First-principles data

We ran rev-vdW-DF2 on the reaction Al(CH3)2Cl* → Al(CH3)2* + Cl* on Al-terminated Al3Ti(110) precovered with 17.1 Al per nm² (1.4 nm² cell) and found that its d(Al–Cl) at the transition state for the bond being cleaved is 4.66 Å, its modulus of the imaginary harmonic frequency of the transition structure on a rigid slab is 33 1/cm, its total net Bader charge of the adsorbed species in the TS geometry is -0.54 e and its ΔZPE‡ (forward) is -0.02 eV.